{"compound": "AlHfCN", "space_group": "#160", "method": "r²SCAN", "remark": "doubtful: the gap is so narrow that the bands may be crossed or inverted", "calculated minimum direct band gap [eV]": 1.862}
{"compound": "NiSe2", "space_group": "#205", "method": "PBEsol", "bulk modulus [GPa]": 111}